{"compound": "Ge1 Hf2 S4 Se2", "space_group": "Cm, No. 8", "system": "[010] axis strained uniaxially by -1%", "method": "HSE06+D3(BJ)", "volume per atom [Å3/atom]": 21.9}
{"compound": "Ir-Pd-Cu-Al compound IrPdCuAl", "space_group": "F-43m, No. 216", "system": "[110] axis strained uniaxially by +0.5%", "method": "MACE-MPA-0 (machine-learned potential)", "lowest zone-centre optic mode frequency (negative when imaginary) [1/cm]": 138.6}
{"compound": "cubic tetranickel nitride", "method": "CHGNet 0.3.0 (machine-learned potential)", "remark": "without LO-TO splitting", "ω_max(Γ) [1/cm]": 363}
{"compound": "Ag1 Al1 Ge1 S2 Se2", "space_group": "C2, No. 5", "method": "HSE06", "calculated band gap E_g [eV]": 2.78}
{"compound": "silver aluminium telluride (AgAlTe2)", "space_group": "P-4m2, No. 115", "method": "SG4", "elastic tensor component C13 [GPa]": 43.46, "elastic tensor component C33 [GPa]": 66.40, "elastic tensor component C44 [GPa]": 19.68, "Poisson's ratio from the Hill-averaged bulk and shear moduli": 0.363, "longitudinal sound speed in the polycrystalline material [km/s]": 3.603, "polycrystalline transverse sound velocity [km/s]": 1.672}
{"compound": "HfIn3N4", "space_group": "Pm-3m", "system": "+1.6% biaxial strain in the (110) plane", "method": "r2SCAN", "remark": "doubtful", "lowest zone-centre optic mode frequency (negative when imaginary) [1/cm]": 50.49}
{"compound": "CsYCdCl6", "space_group": "P312", "method": "PBEsol", "bulk modulus [GPa]": 15}
{"compound": "Ca-La-Y-Ru compound CaLa2YRu", "space_group": "P4/mmm, No. 123", "method": "PBEsol", "volume per atom [Å3/atom]": 33.3}
{"compound": "BeZnO2", "space_group": "I-42d", "system": "+1.5% biaxial strain in the (100) plane", "method": "HSE06+BSE", "589 nm refractive index with excitonic contributions included": 1.965}
{"compound": "Ca2VAsO7", "space_group": "Cm", "system": "+1% uniaxial strain along [100]", "method": "r2SCAN", "maximum distance from V to its first-shell neighbors [Å]": 1.788, "mean strain normal to the load axis [%]": -0.344}
{"compound": "LiO8", "space_group": "Cm", "method": "r2SCAN+D3(BJ)", "density of states within about 0.2 eV of the Fermi energy [states/eV per atom]": 0.267}
{"compound": "Bi1 F6 N1 O2", "space_group": "Cmmm, No. 65", "system": "pressurized to 1.5 GPa", "method": "PBEsol+D3(BJ)", "volume per atom [Å3/atom]": 12.9}
{"compound": "Hf-Ga compound Hf3Ga", "space_group": "Pm-3n, No. 223", "method": "PET-OMAD-S (machine-learned potential)", "G_VRH [GPa]": 45.28, "Young's modulus (Voigt–Reuss–Hill average) [GPa]": 119.0, "elastic tensor component C11 [GPa]": 205.2, "elastic tensor component C12 [GPa]": 56.88, "elastic tensor component C44 [GPa]": 32.17, "Poisson's ratio from the Hill-averaged bulk and shear moduli": 0.314}
{"compound": "Br1 H1 Pb1 Se1", "space_group": "C2/m, No. 12", "method": "HSEsol", "calculated band gap E_g [eV]": 2.26}
{"compound": "VAg", "space_group": "Pmma", "method": "PBEsol", "heat of formation [eV atom⁻¹]": 0.38}
{"compound": "SnSiGe2", "space_group": "Pm", "method": "r2SCAN", "remark": "without LO-TO splitting", "ω_max(Γ) [1/cm]": 384}
{"compound": "scheelite-type SrMoO4", "space_group": "I41/a", "method": "sX-LDA", "calculated band gap E_g [eV]": 5.05}
{"compound": "Zr-Au-Ga compound ZrAu2Ga", "space_group": "Fm-3m, No. 225", "method": "PBEsol", "remark": "without LO-TO splitting", "ω_max(Γ) [1/cm]": 142}
{"compound": "ZrAuIn2", "space_group": "P4/mmm", "method": "rev-vdW-DF2", "lowest zone-centre optic mode frequency (negative when imaginary) [1/cm]": 53.50}
{"compound": "magnesium sulphide (MgS)", "space_group": "P42/mnm, No. 136", "method": "DSH", "calculated direct band gap [eV]": 5.456}
{"compound": "nickel(II) orthosilicate (Ni2SiO4)", "space_group": "Fd-3m, No. 227", "system": "biaxial ε_∥ = -1.6%, (110) plane", "method": "PBEsol", "calculated band gap E_g [eV]": 0.72}
{"compound": "LaMgAg", "space_group": "I4/mmm", "method": "WC", "volume per atom [Å3/atom]": 25.4}
{"compound": "GaAlN2", "space_group": "R-3m", "system": "+2.4% uniaxial strain along [11-20], other dimensions held", "method": "r2SCAN", "calculated band gap E_g [eV]": 2.62}
{"compound": "CdIn2SnO6 (cadmium indium tin oxide)", "space_group": "R-3, No. 148", "method": "PBEsol+D3", "heat of formation [eV atom⁻¹]": -1.53}